MoF₄ surface species on tetragonal MoSi₂(110) with Mo and Si in the outermost layer by optB88-vdW//rev-vdW-DF2 (remark: the same calculation in rev-vdW-DF2 missed its lab check) => Ead (negative = bound) -4.06 eV, formation energy w.r.t. Mo(s) + HF(g) + H₂(g) -4.09 eV
surface-bound CH₃Br on silicon-terminated tetragonal WSi₂(112) by rev-vdW-DF2 (remark: this method missed its lab check) => Ead (negative = bound) -0.43 eV, formation energy relative to CH₄(g), HBr(g) and H₂(g) 0.33 eV